Calculated properties

Si(111) with every top Si atom bearing a single H, etch step (*Si)3SiF + HF(g) + H2O(g) → (*Si)2SiF2 + *SiH + H2O(g) (HF breaking the Si-Si back bond, with H2O as the proton's relay), 1.15 nm² cell | r²SCAN+rVV10 (remark: this method missed its lab check on barriers; a lower path may exist; other bonds change too) | activation barrier (from the adsorbed state) 1.84 eV | transition-state energy (relative to the separated reactants) 1.02 eV | reverse barrier (from the adsorbed products) 1.86 eV
amorphous SiO2 with 4.1 OH per nm², full inhibitor layer of imidazole (bound by imidazole → imidazole*), 1.45 nm² cell, 4.8 molecules per nm² | r²SCAN+rVV10 (remark: one patch of a glass that a learned potential made; the slab has a lower form; this layer may not form) | diameter of the widest opening once the most weakly held molecule is removed 4.2 Å
reaction Mg(SiH3)Cl(g) + e⁻ → MgCl⁻(g) + SiH3(g) | CCSD(T)//ωB97X-D3(BJ) (remark: not checked against measurements) | thermochemical threshold energy at 0 K 0.97 eV
solid Sn2(OiPr)2Cl2, molecular crystal, space group P21/c, 2 formula units per primitive cell | PBE0-D4//rev-vdW-DF2 (remark: the same calculation in rev-vdW-DF2 missed its lab check on differences between like compounds; melting and decomposition are ignored; this method overstates metal-organics' vapor pressures, on average over tenfold; the molecule's bonding changes as it leaves the crystal) | log10 of the vapor pressure in Pa (25 °C) -4.5 | log10 of the vapor pressure in Pa (125 °C) 1.2 | log10 of the vapor pressure in Pa (175 °C) 3.0 | log10 of the vapor pressure in Pa (225 °C) 4.5 | sublimation temperature at a vapor pressure of 1 Torr 422 K
amorphous InGaZnO4 generated with a cooling rate of 270 K/ps, O atom (neighbours Ga at 1.83 Å (which has 4 O), Zn at 1.83 Å (3 O), Zn at 1.94 Å (4 O); 2.72 Å from the defect) at an O vacancy holding one H (charge -1; as H on metal; the missing O was bonded to 1 In, 1 Ga and 2 Zn; nearest metals Ga at 1.9 Å, Zn at 2.4 Å, Zn at 2.5 Å, In at 2.9 Å and Ga at 3.4 Å) | HSE06 on r²SCAN geometries (remark: such values missed their lab check; a learned potential made the glass; it may ionize in a larger cell; metals trap two of the electrons, and in HSE06 such forms are almost never as stable as charge +1) | quadrupole coupling C_Q of ¹⁷O 4.51 MHz | field-gradient asymmetry η 0.45
CH3CHC(O)CHCHCHCH_ads on iridium (111) | RPBE//rev-vdW-DF2 (remark: the same calculation in rev-vdW-DF2 missed its lab check) | formation energy (against CH4(g), H2O(g) and H2(g)) 8.59 eV
the reaction CCCC* → CCC* + C* on Si-terminated PtSi(011) (axes b < a < c) | r²SCAN+rVV10//rev-vdW-DF2 (remark: not checked against measurements; the surface itself rearranges) | reaction energy (each species adsorbed separately) 2.15 eV
gaseous BaF, name: barium monofluoride | binary-encounter-Bethe (BEB) theory on Hartree-Fock orbitals with an ωB97M-V threshold (remark: not checked against measurements; too low, as an outer core shell is left out) | electron-impact ionization rate coefficient (Maxwellian electrons, kT = 2 eV) 7.9e-15 m³/s | electron-impact ionization rate coefficient (Maxwellian electrons, kT = 3 eV) 2.1e-14 m³/s | electron-impact ionization rate coefficient (Maxwellian electrons, kT = 5 eV) 5.2e-14 m³/s | electron-impact ionization rate coefficient (Maxwellian electrons, kT = 10 eV) 1.1e-13 m³/s
the aqueous reaction H7FO12Si8 (SMILES F[Si]12O[SiH]3O[SiH]4O[SiH]5O[SiH](O3)O[SiH](O[SiH](O5)O[SiH](O4)O1)O2) + H2O → H9FO13Si8 (SMILES O[SiH]1O[SiH]2O[SiH]3O[SiH](O1)O[SiH]1O[SiH](O3)O[SiH](O2)O[Si](O)(F)O1), undissociated molecules at 1 mol/L in pure water, no explicit solvent | LC-ωPBE-D3(BJ)/SMD//B3LYP-D4 (remark: checked against only a few measurements) | Gibbs energy of reaction at 25 °C 21.7 kJ/mol
vitreous HfO2, reaction Hf-O + CH3OH → Hf-OCH3 + H-O of one molecule with one Hf-O bond, at one 2.25 Å bond picked for a low product, with the attacked Hf bonded to 6 O, and the leaving O to 3 Hf at angles of 106° and 140° to the bond, in the product | r²SCAN+rVV10 (remark: a learned potential made the glass; other bonds change too; the molecule splits at another bond first; the attacked bond doesn't fully break) | Bader charge of the attacked Hf 2.59 e | Bader charge of the leaving O -1.33 e | Bader charge of the molecule's O -1.27 e | Bader charge of the transferred H 0.63 e
clean Ru(0001) surface, reaction Ta(NtBu)(NMe2)3 → C10H26N4Ta* + H* (by C-H scission; Ta(NtBu)(NMe2)3 = (tert-butylimido)tris(dimethylamido)tantalum) at a full inhibitor layer of (dimethylamino)trimethylsilane (bound by SiMe3(NMe2) → SiC5H14N* + ½ H2; 1.9 per nm²), 1.57 nm² cell | r²SCAN+rVV10 (remark: an unconfirmed saddle; the inhibitors move aside, over an unknown barrier) | reacting C-H distance at the transition state 1.60 Å | reacting H-Ru distance at the transition state 1.70 Å | reacting C-Ru distance at the transition state 2.39 Å
perovskite cell of 4 SrTiO3 units with 1 of its strontium atoms replaced by barium, (001) film at +1% biaxial strain, space group Pmm2, pseudocubic axes a ≤ b | DFT-PBEsol (remark: the same calculation in r2SCAN+rVV10 missed its lab check; for one orientation of the dopants; the cell is polar, so this may be a frozen ferroelectric's response; its symmetry isn't settled; r2SCAN+rVV10 missed a lab check of how strain shifts anatase's soft mode; omits the quantum motion that keeps real SrTiO3 non-polar) | soft-mode frequency along a 94 cm-1 | soft-mode frequency along b 94 cm-1 | soft-mode frequency along c 91 cm-1 | soft-mode share of the ionic permittivity along a 0.10 | soft-mode share of the ionic permittivity along b 0.10 | soft-mode share of the ionic permittivity along c 0.54
Pt in Fm-3m, No. 225, freestanding 2.26 nm thick membrane with (111) surface orientation, made, 10 atomic layers | DFT-PBEsol | relaxed interlayer spacing (layers 1 and 2 from the top) 2.276 Å | relaxed interlayer spacing (layers 2 and 3 from the top) 2.248 Å | relaxed interlayer spacing (layers 3 and 4 from the top) 2.252 Å
Al2O3 in R-3c, No. 167, corundum-type structure, in tension along [10-1-1], other stresses relaxed | DFT-r2SCAN | distance between the Al-O neighbours that the load stretches most (at 10% tensile strain) 2.274 Å | distance between the Al-O neighbours that the load stretches most (at 11.2% tensile strain) 2.336 Å | distance between the Al-O neighbours that the load stretches most (at 12.5% tensile strain) 2.398 Å
dissociation of adsorbed SiClCH2CHCH2 into adsorbed SiCH2CHCH2 and an adsorbed Cl atom on Ni-terminated δ-Ni2Si(100) (axes b < a < c) | harmonic transition-state theory on RPBE//rev-vdW-DF2 | log10 of the forward rate constant in s⁻¹ (200 °C) 9.0 | log10 of the forward rate constant in s⁻¹ (300 °C) 9.7 | log10 of the forward rate constant in s⁻¹ (400 °C) 10.1 | log10 of the backward rate constant in s⁻¹ (300 °C, per site at unit coverages) 7.7
H_i in a-In-Ga-Zn-O (In:Ga:Zn = 4:1:1), 174-atom sample no. 7, Fermi level at the conduction band minimum, against ½H2 | DFT-HSE06 (remark: a learned potential made the glass; not checked against measurements; includes a lasting rearrangement of the glass) | formation energy at the most stable site (charge -1, as a hydroxyl beside two trapped electrons) 0.34 eV
clean Mo(110) surface, reaction MoO2Cl2 → MoOCl2* + O* at a full inhibitor layer of butylamine (bound by BuNH2 → C4H10N* + ½ H2; 5.9 per nm²), less one molecule per cell,, 1.54 nm² cell, gas at 10 Pa | transition-state theory on optB88-vdW//r²SCAN+rVV10 (remark: not checked against measurements; from a constrained structure, not a true saddle; other bonds change too; the adsorbed precursor is ionized, so this holds only at about one per cell; the top may be a constrained point on the way into the layer; with estimated vibrations) | log10 of the net rate per site in s⁻¹, ignoring competing reactions (250 °C) 4.2 | log10 of the net rate per site in s⁻¹, ignoring competing reactions (400 °C) 4.0 | log10 of the net rate per site in s⁻¹, ignoring competing reactions (550 °C) 3.5
ScRh3Si7 in R-3c, r2SCAN structure | LAK | product ρλ of resistivity and mean free path (constant mean free path, along a) 50.3 ×10⁻¹⁶ Ω m² | product ρλ of resistivity and mean free path (constant mean free path, along c) 125 ×10⁻¹⁶ Ω m² | product ρλ of resistivity and mean free path (constant mean free path, from the conductivity's mean over directions) 62.8 ×10⁻¹⁶ Ω m²
beta-Ga2O3 in C2/m, As on O's site, on the O site with 4 Ga neighbours at a mean 2.01 Å, net spin 1 μB at charge +4 and 0 μB at charge +3 | HISS (remark: it has rearranged away from the named sites; one charge is never the lowest (negative U); an unsure charge correction; the host also self-traps holes; such values missed their lab check) | vertical emission energy if radiative (hole capture at charge +3) 0.62 eV | vertical photoionization energy (hole release from charge +4) 4.00 eV
amorphous form of HfOF2, ligand transfer F* + SiCl4 → Cl* + SiFCl3, which hands Cl to a top Hf atom (originally bonded to 6 F), 1.39 nm² cell | r²SCAN+rVV10 (remark: one site of one small amorphous model) | Bader charge of the reacting F atom at the transition state -0.85 e | Bader charge of the reacting Si atom at the transition state 3.04 e | Bader charge of the reacting Cl atom at the transition state -0.67 e
the gas-phase dissociative electron attachment e⁻ + As(iPr)Cl2 → AsCl2 + iPr⁻ | r²SCAN-D4//ωB97X-D3(BJ) (remark: not checked against measurements) | thermochemical threshold energy at 0 K 2.66 eV
elementary step *TiCl4 → *TiCl3 + *Cl on the Si/Ti-terminated (131) facet of TiSi2 (C54 structure, a < b < c) | harmonic transition-state theory on r²SCAN+rVV10//rev-vdW-DF2 (remark: the same calculation in rev-vdW-DF2 missed its lab check on barriers; the saddle has no imaginary mode on a rigid slab; it probably has a faster way to split) | log10 of the forward rate constant in s⁻¹ (200 °C) 10.7 | log10 of the forward rate constant in s⁻¹ (300 °C) 11.1 | log10 of the forward rate constant in s⁻¹ (400 °C) 11.3 | log10 of the backward rate constant in s⁻¹ (300 °C, per site at unit coverages) 0.9 | log10 of the reaction probability per collision from the gas (300 °C) 0.0
the reaction SiH2* → SiH* + H* on Si-terminated HfSi(210) (axes b < c < a) | rev-vdW-DF2 (remark: not checked against measurements) | reaction energy (each species adsorbed separately) 0.29 eV
H-covered Si(001)-2×1, with one P atom in the nearest like top site that isn't bonded to the site, reaction H* + H* → H2(g) (recombinative desorption) at neighbouring atoms of two dimers in one row (Si-H and Si-H), no H on P, 2.36 nm² cell | ωB97M-V//r²SCAN+rVV10 (remark: r2SCAN+rVV10 missed its lab check on barriers) | activation barrier 2.85 eV | reverse barrier (from the adsorbed products) 0.20 eV | overall barrier (largest rise from any state to a later one, desorption included) 2.85 eV
Si2N2O/Si(001) interface, N atom (bonded to 2 Si at 1.63 to 1.64 Å with an angle of 153°; 0.0 Å from the defect's centre; 4.5 Å into the amorphous Si2N2O from the interface) at an N dangling bond (backed by two Si) (charge -1; 4.5 Å into the amorphous Si2N2O from the interface) in a stack | r²SCAN ΔSCF on HSE06 geometries (remark: atoms' shifts narrowly missed their lab check; one small model of the interface) | core-level N 1s binding-energy shift (relative to the same atom without the defect) -3.27 eV
hydrolytic cleavage of the indium–arsenic bond of the InAs model compound In(OH)2(H2O)-AsH2 by H2O in an aqueous medium, 3 further explicit waters, in pure water, hydrolysis | r²SCAN-D4/SMD//B3LYP-D4 (remark: this method missed its lab check; includes the metal's uptake of water; the metal may hold too few waters) | Gibbs energy of the reactant complex relative to the separated reactants (25 °C) -13.2 kJ/mol | Gibbs energy of the first transition state relative to the separated reactants (H transfer, 25 °C) 75.3 kJ/mol | Gibbs energy of the intermediate relative to the separated reactants (with the bond whole and no new group other than water on the metal, 25 °C) 33.1 kJ/mol | Gibbs energy of the second transition state relative to the separated reactants (In-As breaks, 25 °C) 48.7 kJ/mol | Gibbs energy of the product complex relative to the separated reactants (25 °C) 41.5 kJ/mol
H3PO4-assisted hydrolysis of the Si–N bond in the silicon nitride cluster model Si(OH)2F-NHSiH3 in aqueous solution, 3 further explicit waters, etchant at 1 mol/L, associative path | ωB97M-V/SMD//B3LYP-D4 (remark: this method missed its lab check; ωB97M-V's Si-N barriers are far below those from measured etch rates) | Gibbs energy barrier at 25 °C (largest rise from the reactants or any minimum reached first) 44.4 kJ/mol | log10 of the Eyring rate per bond in s⁻¹ (25 °C, 1 mol/L of etchant) 5.0 | log10 of the second-order Eyring rate constant per bond in L mol⁻¹ s⁻¹ (25 °C, dilute limit) 5.0
gas-phase reaction [IrCl(PF3)2]2 → 2 IrCl(PF3)2 | CCSD(T)//PBE0-D3(BJ) (remark: not checked against measurements) | dissociation enthalpy at 298 K 211.0 kJ/mol
gas-phase oxidative addition Rh(C2H4)(acac) + NH3 → RhH(C2H4)(acac)(NH2), acac: acetylacetonate | ωB97X-D3(BJ) | Hirshfeld charge on the Rh in the first reactant 0.33 e | N-H distance (reacting bond in the second reactant) 1.01 Å | N-H Mayer bond order (reacting bond in the second reactant) 1.00 | Hirshfeld charge on the N in the second reactant -0.33 e
amorphous InZnO_x (In/Zn = 1/5), Zn atom (neighbours O at 1.97, 2.11, 2.21 and 2.41 Å; H at 1.62 Å; nearest metal Zn at 2.70 Å; 1.62 Å from the defect) at interstitial H (charge -1; as H on metal; nearest metals Zn at 1.6 Å, In at 2.1 Å, Zn at 2.6 Å, Zn at 3.2 Å and Zn at 3.2 Å) | DFT-r2SCAN (remark: not checked against measurements; a learned potential made the glass; usually not the lowest form at this charge; without the cell's charged background, about 0.2 eV higher per unit of positive charge; with the core hole its sign may differ) | initial-state Zn 1s binding-energy shift (relative to its element's mean in the defect-free film) 0.99 eV | initial-state Zn 1s binding-energy shift (relative to the same atom without the defect) 0.04 eV
bare W(110), reaction C11H19O2* + H2O → Hthd + OH* at a full inhibitor layer of 2,2,6,6-tetramethyl-3,5-heptanedione (enol) (bound by Hthd → C11H19O2* + ½ H2; 1.3 per nm²), 1.48 nm² cell, gas at 10 Pa | transition-state theory on optB88-vdW//r²SCAN+rVV10 (remark: r2SCAN+rVV10 missed its lab check on layers' densities and losses) | Arrhenius activation energy of desorption of the gaseous product (250 °C) 2.51 eV | log10 of the rate constant of desorption of the gaseous product in s⁻¹ (250 °C) -2.8
O3 adsorbed on bare hexagonal La2O3(0001), coverage 0.83 per nm², intact | r²SCAN+rVV10 | deformation energy of the surface 1.93 eV | deformation energy of the adsorbate 0.40 eV | interaction energy of the deformed adsorbate and surface -3.61 eV | nonlocal dispersion term of the adsorption energy -0.21 eV | zero-point energy change on adsorption 0.02 eV | highest harmonic wavenumber of the adsorbate 1052 cm-1